Simulation summary

## LiCa7Lu2BiS4F16 in I4mm
HSE06 with spin-orbit coupling results
Rashba contribution to the spin texture at the conduction band edge (HSE06): 73 %
proportion of conduction band edge spin polarization along one axis, HSE06 hybrid functional: 95 %
HSE06-calculated overall uniaxial share of spin polarisation at the conduction band edge: 50 %
valley splitting at the valence band maximum (HSE06): 0.000 meV
difference between the minimum direct gap and the fundamental gap (HSE06+SOC): 0.14 eV

## Ag₂Bi₄WO₁₀ in Pc, no. 7
HSE06 with spin-orbit coupling results
Rashba contribution to the spin texture at the conduction band edge (HSE06): 37 %
proportion of conduction band edge spin polarization along one axis, HSE06 hybrid functional: 98 %
HSE06-calculated overall uniaxial share of spin polarisation at the conduction band edge: 97 %
valley splitting at the valence band maximum (HSE06): 0.000 meV
difference between the minimum direct gap and the fundamental gap (HSE06+SOC): 0.00 eV

## HgO in P4₁, no. 76
HSE06 with spin-orbit coupling results
Rashba contribution to the spin texture at the conduction band edge (HSE06): 0.00 %
proportion of conduction band edge spin polarization along one axis, HSE06 hybrid functional: 89 %
HSE06-calculated overall uniaxial share of spin polarisation at the conduction band edge: 89 %
valley splitting at the valence band maximum (HSE06): 0.000 meV
difference between the minimum direct gap and the fundamental gap (HSE06+SOC): 0.27 eV

## YBiB15C11N15H26Te3 in P1
HSE06 with spin-orbit coupling results
Rashba contribution to the spin texture at the conduction band edge (HSE06): 100 %
proportion of conduction band edge spin polarization along one axis, HSE06 hybrid functional: 52 %
HSE06-calculated overall uniaxial share of spin polarisation at the conduction band edge: 52 %
valley splitting at the valence band maximum (HSE06): 0.000 meV
difference between the minimum direct gap and the fundamental gap (HSE06+SOC): 0.02 eV